Formula & Space group & Method & Result \\
\hline
Al$_5$BN$_6$ & P$\bar{6}$2m & rev-vdW-DF2 & crystal density 2.688 g/cc; avg. NN distance r$_{NN}$ 1.694 Å; lattice parameter a 5.271 Å; lattice constant c 5.899 Å; average nearest-neighbor distance around B (CN = 3) 1.521 Å; average nearest-neighbor distance around Al (CN = 3) 1.809 Å \\
InGa$_2$Al$_3$Sb$_6$ (indium gallium aluminum antimonide) & C2 & DFT-PBE & crystal density 4.744 g/cc; avg. NN distance r$_{NN}$ 2.705 Å; lattice parameter a 14.05 Å; length of lattice vector b 6.286 Å; lattice constant c 8.902 Å; conventional unit-cell parameter β 108.4 ° \\
HfZrSn$_3$S$_5$Se$_5$ & P3m1 & PBE+D3(BJ) & crystal density 5.530 g/cc; avg. NN distance r$_{NN}$ 2.625 Å; lattice parameter a 3.721 Å; lattice constant c 29.58 Å; average nearest-neighbor distance around Zr (CN = 6) 2.574 Å; average nearest-neighbor distance around Hf (CN = 6) 2.619 Å \\
InGaAlPAs2 & Cc & DFT-PBEsol & crystal density 4.625 g/cc; avg. NN distance r$_{NN}$ 2.429 Å; lattice parameter a 7.004 Å; length of lattice vector b 12.18 Å; lattice constant c 6.994 Å; conventional unit-cell parameter β 109.2 ° \\
CdInAlO$_4$ (cadmium indium aluminum oxide) & Imma & DFT-PBE & crystal density 6.005 g/cc; avg. NN distance r$_{NN}$ 2.026 Å; lattice parameter a 6.095 Å; length of lattice vector b 6.434 Å; lattice constant c 8.977 Å; average nearest-neighbor distance around Al (CN = 6) 1.981 Å \\
AgInSeS & I212121 & DFT-PBE & crystal density 5.135 g/cc; avg. NN distance r$_{NN}$ 2.561 Å; lattice parameter a 5.991 Å; length of lattice vector b 6.105 Å; lattice constant c 11.80 Å; average nearest-neighbor distance around Se (CN = 4) 2.658 Å \\
Sc$_2$YInO$_6$ (scandium yttrium indium oxide) & R3 & DFT (LDA) & crystal density 5.333 g/cc; avg. NN distance r$_{NN}$ 2.066 Å; lattice parameter a 5.432 Å; lattice constant c 14.24 Å; average nearest-neighbor distance around In (CN = 6) 2.191 Å; average nearest-neighbor distance around Y (CN = 6) 2.257 Å \\
Sr2TiSnO6 & Fm-3m & DFT-PBE & crystal density 5.566 g/cc; avg. NN distance r$_{NN}$ 2.151 Å; lattice parameter a 8.054 Å; average nearest-neighbor distance around Sr (CN = 3) 2.848 Å \\